Task: estimate the CCSD(T)//PBE0-D3(BJ) result for the gas-phase reaction Sc(Me-amd)Cp2 → Sc(Me-amd)Cp + Cp (Me-amd: N,N'-dimethylacetamidinate) (remark: not checked against measurements).
Answer: ΔH_rxn at 298 K 416.8 kJ/mol

Task: estimate the ωB97M-V//ωB97X-D3(BJ) result for gaseous Ru(cyclo[C(CH2CH2)CHCHCHCH])(dmpd) (dmpd: 2,4-dimethylpentadienyl).
Answer: ground-state spin degeneracy 2S+1 2

Q: What does rev-vdW-DF2 give for K_ad on free-standing ML InSe (remark: a shallow level, mostly set by the cell's size; depends on the cell's size; such values missed their lab check)?
A: The charge-state transition level (+/0) referenced to the VBM is 1.13 eV, the donor ionization energy (+/0) is 0.33 eV and the ε(+1/0) vs. vacuum is -5.03 eV.

Q: What does r2SCAN with HSE06 band edges give for As_i in corundum-type Ga2O3 (remark: a lower state may be missing; an unsure finite-size correction; the host's gap may be too narrow)?
A: The charge-state transition level (3+/+) referenced to the VBM is 3.51 eV and the charge-state transition level (3+/+) under the CBM is 1.12 eV.

Task: estimate the RPBE//r2SCAN+rVV10 result for the reaction MoCl4* + H2 → MoHCl3* + HCl on TiN(111), with a full layer of O in the places of the next N, and H on one O in three, carrying the product of O-H* + MoCl5 → O-MoCl4* + HCl (0.93 nm² supercell) (remark: not checked against measurements; a higher saddle may lie on the way; an unconfirmed saddle; the precursor's own reaction is doubtful).
Answer: apparent activation energy relative to the separated reactants 0.99 eV

Task: estimate the r2SCAN with semicore states result for a Ga atom (bonded to 4 O at 1.82 to 1.86 Å) in a-GaZnO (Ga:Zn = 2:1) (defect-free, melt-quenched sample 2) (remark: such values missed their lab check; a learned potential made the glass).
Answer: NQCC C_Q for Ga-71 8.2 MHz

Task: estimate the r2SCAN ΔSCF on r2SCAN+rVV10 geometries result for a Cl atom (bonded to 2 Al and 2 Ru of the surface) of reacted PCl3 (split into P (on Al and Ru) and 3 × Cl (on Al and Ru)) on pristine RuAl (110) facet (surface coverage 1.00 nm⁻²) (remark: its lab check passed, but had no case like this; other products may be lower).
Answer: binding energy E_b of the chlorine 2p3/2 level with respect to the Fermi energy after calibration to one experimental line 198.95 eV

Q: What does r2SCAN-D4//ωB97X-D3(BJ) give for gaseous TiCl(NH3) (name: amminechlorotitanium) (remark: not checked against measurements; a ground state's spin is unsure; an electronic state is unsure)?
A: The IE_v is 6.23 eV.

Q: What does harmonic transition-state theory on RPBE//rev-vdW-DF2 give for the reaction Co(CH2CHCH2)* → Co(CH2CHCH)* + H* on Si-terminated CoSi2(111)?
A: The base-10 logarithm of the forward reaction rate constant in s⁻¹ at 200 °C is -2.1, the base-10 logarithm of the forward reaction rate constant in s⁻¹ at 300 °C is 0.3, the base-10 logarithm of the forward reaction rate constant in s⁻¹ at 400 °C is 2.1 and the log10 of the reverse reaction rate per site in s⁻¹ at unit coverages and 300 °C is 5.0.

Q: What does transition-state theory on rev-vdW-DF2//r2SCAN+rVV10 give for the reaction N-H* + PH2(tBu) → N-PH(tBu)* + H2 (PH2(tBu) = (tert-butyl)phosphine) on amorphous Si3N4, surface groups: 4.3 NH2/nm² + 4.3 NH/nm² (supercell area 1.16 nm², p_gas = 10 Pa) (remark: this method missed its lab check on sticking probabilities; its edge-sharing tetrahedra may be unusually reactive; one patch of a glass that a learned potential made; the slab has a lower form; with estimated vibrations)?
A: The lg(r_net / s⁻¹) per site, competing pathways excluded, T = 150 °C is -21.1, the lg(r_net / s⁻¹) per site, competing pathways excluded, T = 250 °C is -17.3, the lg(r_net / s⁻¹) per site, competing pathways excluded, T = 350 °C is -14.7 and the lg(r_net / s⁻¹) per site, competing pathways excluded, T = 450 °C is -12.8.

Q: What does DFT (LDA) give for charge-compensated Y/Ti co-doped polar orthorhombic ZrO2 (Pca2_1) with Y on 12.5% and Ti on 6.25% of cation sites and vacancies on 3.12% of O sites (fully relaxed Zr26Y4Ti2O62 supercell, one special quasi-random structure) (remark: the polar phase is strongly distorted)?
A: The mean static dielectric constant at fixed strain is 27.9, the static k value along the long a-axis at fixed strain is 22.3, the static relative permittivity ε_r along the b axis at constant strain is 27.8 and the static k value along the polar c axis at fixed strain is 33.7.

Q: What does DFT-PBEsol give for Ir5/Pt(111) (lowest-energy structure found, unreacted with the surface) (remark: the same calculation in r2SCAN+rVV10 missed its lab check)?
A: The island binding energy per atom with respect to well-separated adatoms (> 0 if bound) is 1.20 eV, the reaction energy for cluster(N) → cluster(N−1) + isolated adatom, all adsorbed is 1.72 eV, the E_form per atom (vs. bulk metal) is 1.60 eV, the average binding energy per atom of the supported cluster, free-atom reference (positive = bound) is 6.78 eV and the fragmentation energy into adsorbed clusters of 3 and 2 atoms is 2.07 eV.

Task: estimate the r2SCAN+rVV10 result for an antipolar o-HfO2 (100) film (Pbca, freestanding, 6 cation layers thick) (orientation given for a 10.0 × 5.2 × 5.0 Å bulk cell, top and bottom each with 1 × (O exchanged for 2 Cl) per 26 Å²) (remark: not checked against measurements).
Answer: E_surf (mean of both faces, relative to the crystal and free HCl and H2O at 0 K) 1.4 J/m², ΔE vs. bulk m-phase (P21/c) and free HCl and H2O at 0 K 399.8 meV per cation, bulk energy difference ΔE, parent phase minus monoclinic (P21/c) phase 24.0 meV per cation, formation energy of the Cl-substituted slab from the clean slab and HCl with loss of H2O, per O replaced by 2 Cl (negative if favourable) -1.636 eV, absolute vacuum-level difference between the two surfaces 0.00 eV and ionisation energy minus that of the adsorbate-free film (taken from the bulk valence band edge, mean of both sides) 1.06 eV

Q: What does DFT-HSE06 give for N migration by the interstitial mechanism in diamond cubic Si (Fd-3m) (path: the lowest for long-range travel, charge -1) (remark: the same calculation in r2SCAN missed its lab check)?
A: The minimum eigenvalue of ΔP_ij = P_ij(saddle) − ⟨P_ij(ground state)⟩, averaged over orientations, P being the elastic dipole tensor (positive for expansion) is -18.4 eV, the second-largest eigenvalue of the migration dipole tensor P_sad − ⟨P_gs⟩, ground state averaged over its orientations, positive sign for dilation is -4.0 eV and the largest eigenvalue of ΔP_ij = P_ij(saddle) − ⟨P_ij(ground state)⟩ averaged over orientations (positive for lattice expansion) is 7.3 eV.

Task: estimate the r2SCAN-D4//ωB97X-D3(BJ) result for the gas-phase ion-pair formation e⁻ + ZnMeCl → ZnCl⁻ + CH3⁺ + e⁻ (remark: not checked against measurements).
Answer: thermochemical reaction threshold ΔE(0 K) 11.11 eV

Task: estimate the RPBE-D3//r2SCAN+rVV10 result for adsorbed SiCl4 on clean anatase-TiO2(101) (coverage 0.86 per nm², reacted: split into SiCl3 (on O and Ti) and Cl (on Ti), 1 Si-Cl bond opened) (remark: not checked against measurements; other products may be lower).
Answer: ΔE_ads, reactive, from the gas phase (exothermic < 0) -1.16 eV